Computed values

We ran PW6B95-D3(BJ) on a saddle from the learned potential OrbMol-v2 on the gas-phase ligand exchange IrCp(CO)2 + Al(CH3)3 → Ir(CH3)(CO)2 + Al(CH3)2Cp (remark: not checked against measurements; DFT didn't confirm this saddle) and found that its electronic energy of the transition state for step 2 of 2 on the singlet pathway relative to the separated reactants is -2.7 kJ mol⁻¹. We ran ωB97M-V on a saddle from the learned potential OrbMol-v2 on the gas-phase protolysis MoH2Cp2 + N2H4 → MoH(NH2NH)Cp2 + H2 (remark: not checked against measurements; DFT didn't confirm this saddle) and found that its electronic energy of the transition state for step 2 of 2 on the singlet pathway relative to the separated reactants is 221.0 kJ mol⁻¹.